{"formula": "potassium copper chloride K2CuCl4", "sg": "I4/mmm, No. 139", "xc": "r²SCAN", "maximum local moment m_max [μ_B]": 0.55, "magnetization [T]": 0.00, "energy by which FM order is favored over the best competing order [meV per magnetic atom]": -10}
{"formula": "cobalt ruthenium phosphide CoRuP", "sg": "P4/nmm, No. 129", "xc": "r²SCAN", "maximum local moment m_max [μ_B]": 1.03, "magnetization [T]": 0.61, "absolute spin polarisation at the Fermi level [%]": 42, "energy by which FM order is favored over the best competing order [meV per magnetic atom]": 18}